r²SCAN run on In6AlP7 (Cm) finished: cell parameter a = 7.148 angstrom, lattice constant b = 28.93 angstrom, c = 4.129 angstrom